Simulation summary

Q: What does HSE06 give for orthorhombic Cs$_{2}$LiCuH$_{4}$ [Fddd, No. 70]?
A: The calculated lowest direct bandgap is 3.06 eV and the calculated band gap with SOC is 3.05 eV.

Task: estimate the HSE06 result for monoclinic LiZnH$_{3}$ [P2$_{1}$/m, No. 11].
Answer: calculated lowest direct bandgap 4.55 eV and calculated band gap with SOC 4.54 eV

Task: estimate the HSE06 result for orthorhombic AgTaS$_{3}$ [Pnma, No. 62].
Answer: calculated lowest direct bandgap 1.37 eV, calculated band gap with SOC 1.34 eV and calculated E$_{g}$^dir (with SOC) 1.36 eV

Task: estimate the HSE06 result for monoclinic MgWO$_{4}$ [P2/c, No. 13].
Answer: calculated lowest direct bandgap 4.72 eV, calculated band gap with SOC 4.40 eV and calculated E$_{g}$^dir (with SOC) 4.71 eV
When MgWO4 (P2/c) is measured, the band gap is 4.06 eV (wolframite, direct, optical absorption).

Q: What does HSE06 give for orthorhombic LiPdGeO$_{4}$ [Imma, No. 74]?
A: The calculated lowest direct bandgap is 2.23 eV.

Q: What does HSE06 give for perovskite CeScO$_{3}$?
A: The calculated lowest direct bandgap is 3.63 eV.
Experimentally, it has a band gap of 2.91 eV.

Q: What does HSE06 give for monoclinic KTlPbS$_{2}$ [C2/m, No. 12]?
A: The calculated lowest direct bandgap is 1.67 eV, the calculated band gap with SOC is 1.56 eV and the calculated E$_{g}$^dir (with SOC) is 1.56 eV.

Q: What does HSE06 give for orthorhombic Sr$_{5}$Al$_{2}$F$_{16}$ [Ccce, No. 68]?
A: The calculated lowest direct bandgap is 9.29 eV and the calculated band gap with SOC is 9.29 eV.

Task: estimate the HSE06 result for Ac4RhO7 [C2/m].
Answer: calculated lowest direct bandgap 1.45 eV

Task: estimate the HSE06 result for rhombohedral Cs$_{3}$Ho$_{3}$NpS$_{8}$ [R$\bar{3}$m, No. 166] (remark: 4f levels left out).
Answer: calculated lowest direct bandgap 2.85 eV

Q: What does HSE06 give for AcZnAsO [P4/nmm]?
A: The calculated lowest direct bandgap is 1.10 eV, the calculated band gap with SOC is 0.95 eV and the calculated E$_{g}$^dir (with SOC) is 0.95 eV.

Q: What does HSE06 give for triclinic CuZnCl$_{4}$ [P$\bar{1}$, No. 2]?
A: The calculated lowest direct bandgap is 3.02 eV.

Q: What does HSE06 give for NpSe2Br2 [C2/m]?
A: The calculated lowest direct bandgap is 1.57 eV.

Q: What does HSE06 give for monoclinic MgMnCm$_{2}$O$_{6}$ [P2$_{1}$/c, No. 14]?
A: The calculated lowest direct bandgap is 3.87 eV and the calculated band gap with SOC is 3.32 eV.

Q: What does r²SCAN+rVV10 give for monoclinic K$_{5}$H$_{3}$Br$_{2}$ [C2/m, No. 12]?
A: The calculated lowest direct bandgap is 4.08 eV.

Q: What does HSE06 give for rhombohedral TlPbF$_{3}$ [R3c, No. 161]?
A: The calculated lowest direct bandgap is 4.89 eV, the calculated band gap with SOC is 4.41 eV and the calculated E$_{g}$^dir (with SOC) is 4.59 eV.

Task: estimate the HSE06 result for tetragonal Ce$_{2}$ONTe [I$\bar{4}$m2, No. 119].
Answer: calculated lowest direct bandgap 0.41 eV

Task: estimate the HSE06 result for SrSbAsO6 [P312].
Answer: calculated lowest direct bandgap 5.20 eV, calculated band gap with SOC 5.05 eV and calculated E$_{g}$^dir (with SOC) 5.19 eV

Task: estimate the HSE06 result for PbCrAsO6 [P312].
Answer: calculated lowest direct bandgap 0.98 eV and calculated band gap with SOC 0.95 eV

Task: estimate the HSE06 result for tetragonal SiSe$_{2}$ [P$\bar{4}$m2, No. 115].
Answer: calculated lowest direct bandgap 1.87 eV and calculated band gap with SOC 1.81 eV
Experiment gives SiSe2 (phase not stated) a band gap of 2.4 eV.

Task: estimate the r2SCAN result for orthorhombic Sr$_{3}$WN$_{4}$ [Pbca, No. 61].
Answer: calculated lowest direct bandgap 2.81 eV and calculated band gap with SOC 2.79 eV

Q: What does HSE06 give for monoclinic Cr$_{4}$O$_{2}$SeS [Pm, No. 6]?
A: The calculated lowest direct bandgap is 2.10 eV.

Q: What does HSE06 give for Pb2MgCl6 [P42/mnm]?
A: The calculated lowest direct bandgap is 4.60 eV, the calculated band gap with SOC is 3.88 eV and the calculated E$_{g}$^dir (with SOC) is 3.93 eV.

Task: estimate the GW (G₀W₀@r²SCAN) result for triclinic MnAl$_{2}$Se$_{3}$S [P1, No. 1].
Answer: calculated lowest direct bandgap 4.12 eV, calculated band gap with SOC 4.07 eV, QP renormalization factor Z$_{VBM}$ 0.77 and Z factor at the conduction band edge 0.76

Task: estimate the HSE06 result for matlockite-type BaIF [P4/nmm].
Answer: calculated lowest direct bandgap 4.98 eV, calculated band gap with SOC 4.61 eV and calculated E$_{g}$^dir (with SOC) 4.61 eV

Task: estimate the HSE06 result for LaIBrF [R3m].
Answer: calculated lowest direct bandgap 4.04 eV, calculated band gap with SOC 3.64 eV and calculated E$_{g}$^dir (with SOC) 3.69 eV

Q: What does HSE06 give for AlH5C6OCl2 [P-1]?
A: The calculated lowest direct bandgap is 4.77 eV and the calculated band gap with SOC is 4.71 eV.

Task: estimate the HSE06 result for orthorhombic La$_{2}$YAuTe$_{5}$ [Cmc2$_{1}$, No. 36].
Answer: calculated lowest direct bandgap 0.46 eV, calculated band gap with SOC 0.40 eV and calculated E$_{g}$^dir (with SOC) 0.40 eV

Task: estimate the HSE06 result for orthorhombic Cs$_{2}$KCoCl$_{6}$ [Immm, No. 71].
Answer: calculated lowest direct bandgap 2.34 eV

Task: estimate the HSE06 result for hexagonal Sr$_{5}$(PO$_{4}$)$_{3}$F [P6$_{3}$/m, No. 176].
Answer: calculated lowest direct bandgap 7.15 eV and calculated band gap with SOC 7.13 eV

Q: What does r²SCAN+rVV10 give for RuW2Te4 [P1]?
A: The calculated lowest direct bandgap is 0.47 eV and the calculated band gap with SOC is 0.06 eV.

Q: What does HSE06 give for CsRbMoSeS2 [C2/m]?
A: The calculated lowest direct bandgap is 1.32 eV.